Computed values

| crystal | system | method | remark | core-level Ga 2p3/2 binding-energy shift (relative to the substrate's own line) [eV] | initial-state part of the Ga 2p3/2 shift (relative to the substrate's own line) [eV] | final-state (screening) part of the Ga 2p3/2 shift (relative to the substrate's own line) [eV] |
|---|---|---|---|---|---|---|
| clean (101̄0) surface of GaN | surface Ga atom (bonded to 3 N, and to O of the adsorbate; level with the adsorbate-free surface's top heavy atom) beside intact adsorbed N2O, surface coverage 1.01 nm⁻² | r2SCAN ΔSCF on r2SCAN+rVV10 geometries | its lab check passed, but had no case like this | 0.42 | 0.16 | 0.26 |